At the r²SCAN level, a free-standing 0.65 nm diameter [0001] nanowire of trigonal Ta2N (#164) (Ta8N4 per period, 12 atoms in total) (remark: magnetic here, unlike the bulk, perhaps spuriously) shows a mean change in bond length on relaxing from the ideal cut of -4.3 % and a largest distance between nuclei across the wire of 5.0 Å.
At the r²SCAN level, a free-standing 0.85 nm diameter [2-1-10] nanowire of trigonal Ni2Al3 (#164) (Al10Ni7 per period, 17 atoms in total) shows a mean change in bond length on relaxing from the ideal cut of -1.1 % and a largest distance between nuclei across the wire of 7.7 Å.
At the GGA-PBEsol level, a free-standing 1 nm diameter [100] nanowire of cubic Co (#225) (26 atoms per period) shows a mean change in bond length on relaxing from the ideal cut of -1.6 % and a largest distance between nuclei across the wire of 9.0 Å.
At the r²SCAN level, a free-standing 1.32 nm diameter [100] nanowire of orthorhombic ZrSi2 (#63) (Zr10Si20 per period, 30 atoms in total) (remark: partly reconstructed from the ideal cut) shows a mean change in bond length on relaxing from the ideal cut of -0.8 % and a largest distance between nuclei across the wire of 11.8 Å.
At the r²SCAN level, a free-standing 0.47 nm diameter [100] nanowire of Ru2Al3 (I4/mmm) (4 atoms per repeat, as Al2Ru2) (remark: magnetic here, unlike the bulk, perhaps spuriously) shows a mean change in bond length on relaxing from the ideal cut of -3.6 % and a largest distance between nuclei across the wire of 2.9 Å.
According to r²SCAN, a free-standing 0.46 nm diameter [100] nanowire of tetragonal W2N (#141) (W4N2 per period, 6 atoms in total) (remark: magnetic here, unlike the bulk, perhaps spuriously) has a mean change in bond length on relaxing from the ideal cut of -0.4 % and a largest distance between nuclei across the wire of 2.8 Å.
According to r²SCAN, a free-standing 0.58 nm diameter [0001] nanowire of hexagonal Ti (#194) (7 atoms per period) (remark: partly reconstructed from the ideal cut; magnetic here, unlike the bulk, perhaps spuriously) has a mean change in bond length on relaxing from the ideal cut of -3.2 % and a largest distance between nuclei across the wire of 4.4 Å.
According to r²SCAN, a free-standing 0.77 nm diameter [100] nanowire of Pt2Si (I4/mmm) (12 atoms per repeat, as Pt8Si4) has a mean change in bond length on relaxing from the ideal cut of -2.3 % and a largest distance between nuclei across the wire of 6.3 Å.